DFT results

1. Al(CH3CH(CH2)CH3)(N(CH3)2) adsorbed on Al-terminated γ-TiAl(110): rev-vdW-DF2 C-N bond length within the adsorbate 1.48 Å
2. N(CH3)3* on AlCl-precovered Rh(111), 9.9 AlCl nm⁻², 1.01 nm² cell: rev-vdW-DF2 C-N bond length within the adsorbate 1.46 Å
3. surface-bound SiF3N(CH3)2 on silicon-terminated NbSi2(10-12): rev-vdW-DF2 C-N bond length within the adsorbate 1.48 Å, N-Si bond length within the adsorbate 1.73 Å, longest Si-F bond length within the adsorbate 1.59 Å
4. CH2NH on Al/Co-terminated CoAl(110): rev-vdW-DF2 C-N bond length within the adsorbate 1.41 Å, N-H bond length within the adsorbate 1.02 Å